CePd2In8 (space group C2/m) was studied in PET-OMat-S (machine-learned potential), where its G_VRH equals 21.99 GPa, its Young's modulus E in the Hill approximation equals 58.43 GPa, its maximum phonon frequency at Γ (simulation cell) equals 162.4 cm⁻¹, its νH equals 0.329, its aggregate compressional wave velocity VP equals 3.298 km s⁻¹ and its transverse sound velocity vt of the polycrystalline aggregate equals 1.666 km s⁻¹.

Rh2Pt4In7Sn (space group Pm) was studied in PET-OMat-S (machine-learned potential), where its G_VRH equals 26.55 GPa, its Young's modulus E in the Hill approximation equals 73.07 GPa, its maximum phonon frequency at Γ (simulation cell) equals 185.7 cm⁻¹, its RhPt2Sn4–RhPt2In4 mixing energy (R-3m endmembers as reference) equals 4.004 meV atom⁻¹, its νH equals 0.376 and its aggregate compressional wave velocity VP equals 3.569 km s⁻¹.

Cs2AsPS6 (space group Imm2) was studied in DFT-HSE06, where its G_VRH equals 3.40 GPa, its Young's modulus E in the Hill approximation equals 8.81 GPa, its CsPS3–CsAsS3 mixing energy (Immm endmembers as reference) equals 1.094 meV atom⁻¹, its νH equals 0.296, its aggregate compressional wave velocity VP equals 2.056 km s⁻¹ and its transverse sound velocity vt of the polycrystalline aggregate equals 1.106 km s⁻¹.

Within PET-OMat-S (machine-learned potential), ordered Hf0.5Ti0.5Te (space group P-62m) is found to have a G_VRH of 61.56 GPa, a Young's modulus E in the Hill approximation of 152.0 GPa, a maximum phonon frequency at Γ (simulation cell) of 233.7 cm⁻¹, a TiTe–HfTe mixing energy (P-6m2 endmembers as reference) of 12.89 meV atom⁻¹, a νH of 0.235 and an aggregate compressional wave velocity VP of 4.485 km s⁻¹.